Simulation summary

crystal & space group & system & theory & remark & result \\
\hline
MgCl2 in its bulk form & R-3m & etch reaction MgCl2(s) + en(g) → MgCl2(en)(g) (en = ethylenediamine) & rev-vdW-DF2//r2SCAN+rVV10 & only r2SCAN+rVV10 has a lab check's verdict & overall reaction energy per atom removed 0.30 eV \\
isolated slab with 2 metal-atom layers built from bulk P21/c ZrO2 in the (010) orientation & - & nothing adsorbed on either face & r2SCAN+rVV10 & not checked against measurements; it may have no barrier to the lower form; only metastable & mean bond length of O bound to 2 cations (at the face with the lower vacuum level) 1.98 Å; mean Bader charge of O bound to 2 cations (at the face with the lower vacuum level) -1.21 e; mean bond length of O bound to 3 cations (at the face with the lower vacuum level) 2.15 Å; mean Bader charge of O bound to 3 cations (at the face with the lower vacuum level) -1.36 e \\